Computed values

CuAu-ordered Ga2AsP [P-4m2]
functional: PBEsol
remark: without LO-TO splitting
highest phonon wavenumber at q = 0 (without LO–TO splitting): 352 cm-1

Mo3 N4 W1 [C2/m]
functional: PET-OMAD-S (machine-learned potential)
mean atomic volume: 9.8 Å^3/atom

Fe1 Mn1 Ni1 Pt1 [P4mm]
functional: PBEsol
elastic stiffness coefficient c13: 164.3 GPa
elastic stiffness coefficient c33: 285.2 GPa
elastic stiffness coefficient c44: 117.6 GPa
Hill-averaged Poisson ratio: 0.299
speed of sound (longitudinal, polycrystalline): 5.149 km s⁻¹
aggregate shear-wave velocity VS: 2.758 km s⁻¹

ZrCr2MoN4 [P3m1], P3m1 order with 6% unlike pairs
functional: PBEsol
remark: doubtful: the run may have ended in a false, metastable or unconverged electronic or spin state
DOS within ~0.4 eV of EF: 0.593 states/eV per atom
total energy minus that of the P3m1 configuration in which 12% of pairs are unlike: 7.768 meV atom⁻¹

Ba3 O9 Sn1 Zr2 [Cmmm]
functional: PBE
remark: doubtful
hole eff. mass (directional harmonic avg.): 1.221 m₀

As2 Ga7 P5 [R3m]
functional: GFN1-xTB (tight binding)
elastic stiffness coefficient c44: 31.66 GPa
Hill-averaged Poisson ratio: 0.273
empirically predicted hardness HV: 5.318 GPa
speed of sound (longitudinal, polycrystalline): 5.239 km s⁻¹
aggregate shear-wave velocity VS: 2.929 km s⁻¹
Debye characteristic temperature from elastic data: 341.8 K

MgCd2ZnO4 [Pm]
functional: PBEsol
hole eff. mass (directional harmonic avg.): 0.365 m₀

C7 Ge1 Si4 [P-6], +0.75% shear, axes [11-20] and [1-100]
functional: PBE+D3
remark: doubtful: the gap is so narrow that the bands may be inverted
effective mass of electrons: 0.06 m₀